## RuCo5Al6 (space group P4/mmm), iridium-for-cobalt substitution (Ir_Co) (site 1 of 3), 1 in every 10 substituted
LDA results
remark: doubtful: it includes the strain energy of another functional's geometry
substitution energy E_sub: -0.6 eV

## Si3As4 (space group P-43m), tin-for-arsenic substitution (Sn_As), 1 in every 16 substituted
PBE+D3 results
remark: doubtful: it includes the strain energy of another functional's geometry
substitution energy E_sub: 1.0 eV

## InN (space group F-43m), Ge substituting for N, 1 in 16
r²SCAN results
substitution energy E_sub: 3.0 eV

## B2NP (space group R3m), carbon-for-phosphorus substitution (C_P), 1 in every 7 substituted
LDA results
substitution energy E_sub: -0.9 eV